Sn$_{3}$AuNa$_{2}$ (P6$_{3}$/mmc, hexagonal); r2SCAN; field gradient Vzz (Sn): -10.8 ×10²¹ V/m²; field gradient's asymmetry (Sn): 0.01
Al$_{8}$Pt$_{3}$La$_{3}$ (C2/m, monoclinic); r2SCAN; colour CIELAB (L*): 79; colour CIELAB (a*): 0.00; colour CIELAB (b*): 1; colour CIELAB (C*): 1
YCe$_{2}$Cs$_{2}$S$_{6}$ (C2/m, monoclinic); r2SCAN+rVV10; site moments (Ce): 0.56 μB
RaCoCm2S5 (I4/mcm); r2SCAN; largest spin moment within a sphere: 6.71 μB; best other order less best altermagnet: -7.6 meV per magnetic atom
2H-VTe$_{2}$; r2SCAN+rVV10; wavelength (dip in reflectance): 580 nm; reflectance (dip in reflectance): 40 %
GaRu$_{3}$V$_{2}$ (P4/mmm, tetragonal); r2SCAN; site moments (V): 0.42 μB
GaNbPd$_{2}$ (P4/mmm, tetragonal); r2SCAN; elastic constant (C11): 273 GPa; elastic constant (C12): 124 GPa; elastic constant (C13): 166 GPa; elastic constant (C33): 238 GPa; elastic constant (C44): 101 GPa; elastic constant (C66): 52.5 GPa
Sc2FeC2 (Pnma); r2SCAN; computed band gap: 0.00 eV
Ti2Cu2GeSiAs2 (P-4m2); r2SCAN; colour CIELAB (L*): 75; colour CIELAB (a*): 0.00; colour CIELAB (b*): -1; colour CIELAB (C*): 1
GaMg$_{2}$Sr$_{2}$ (C2/c, monoclinic); r2SCAN; reflectance (450 nm): 60 %; reflectance (550 nm): 63 %; reflectance (633 nm): 63 %; reflectance (650 nm): 64 %
CaMgMo2O8 (I-4m2); r2SCAN; density: 3.88 g/cm³
Mo2Rh9Pd (P4/mmm); r2SCAN; states at the Fermi level: 0.78 per eV per atom
LuAu2In (Fm-3m); r2SCAN; states at the Fermi level: 0.39 per eV per atom
Bi2NiCrO6 (P21/c); r2SCAN+U; nearest neighbours (Cr–O): 1.96 Å; nearest neighbours (Ni–O): 2.06 Å; nearest neighbours (Bi–O): 2.25 Å
C$_{12}$H$_{23}$N$_{2}$P (Cmc2$_{1}$, orthorhombic); r2SCAN+rVV10; mean electron mass: 4.00 m_e
MnTaWO6 (P42nm); r2SCAN+U; quadrupole coupling size (Ta): 1754 MHz; highest NQR line (Ta): 339 MHz; field gradient Vzz (W): -6.12 ×10²¹ V/m²; field gradient's asymmetry (W): 0.06
CuLiF$_{4}$ (C2/m, monoclinic); r2SCAN; nearest neighbours (Cu–F): 1.76 Å; nearest neighbours (Li–F): 1.99 Å
Y2NiSe (Cmcm); r2SCAN; plasma frequency: 2.78 eV; rms Fermi velocity: 2.93 ×10⁵ m/s; resistivity times mean free path: 20.0 ×10⁻¹⁶ Ω m²; lowest plasma frequency: 1.77 eV; highest plasma frequency: 3.26 eV; resistivity times mean free path along best axis: 14.2 ×10⁻¹⁶ Ω m²
Ti6FeGa2 (P-62m); r2SCAN; mean Bader charge (Ti): 0.96 e; mean Bader charge (Fe): -2.30 e; mean Bader charge (Ga): -1.73 e
CdTl$_{2}$SiS$_{4}$ (I$\bar{4}$2m, tetragonal); r2SCAN+rVV10; mean electron mass: 0.41 m_e
Au6ZnSb (P4/mmm); r2SCAN; nearest neighbours (Au–Au): 2.86 Å; nearest neighbours (Au–Zn): 2.86 Å; nearest neighbours (Au–Sb): 2.88 Å
Ga$_{2}$BiBO$_{6}$ (C2/c, monoclinic); r2SCAN; electrons per atom (filled shells, Ga 4p): 0.8; band centre from the valence band top (filled shells, Ga 4p): -3.84 eV; electrons per atom (filled shells, B 2p): 1.0; band centre from the valence band top (filled shells, B 2p): -5.24 eV; electrons per atom (filled shells, O 2p): 4.9; band centre from the valence band top (filled shells, O 2p): -2.67 eV
Al$_{5}$Mg$_{3}$ (P6$_{3}$/mmc, hexagonal); r2SCAN; density: 2.20 g/cm³
VGe$_{2}$ (I4/mmm, tetragonal); r2SCAN; mean Bader basin volume (V): 10.6 Å³; mean Bader basin volume (Ge): 16.4 Å³